Calculated properties

rev-vdW-DF2 run on amorphous SiO2 surface with 4.1 OH groups per nm², band of the O-H stretch of hydrogen-bonded OH bonded to Si (the highest in wavenumber of 3 such; one mode per cell) at the reacting site before the step O-H* + (O)2Hf(NEtMe)2* → (O)3Hf(NEtMe)* + HNEtMe (earlier: Hf(NEtMe)4 binds at O-H and loses NEtMe as HNEtMe, then the grafted group loses NEtMe as HNEtMe to another O-H), in-plane cell area of 1.5 nm² (remark: such values missed their lab check in r2SCAN+rVV10; one small patch, and a learned potential made the glass) finished: harmonic frequency = 3480 cm-1